Computed values

[OFR2] BaHN (I4mm, No. 107): calculated minimum direct band gap = 1.693 eV
[DD-r2SCANH] ZnBiO2I (I4mm, No. 107): calculated minimum direct band gap = 3.372 eV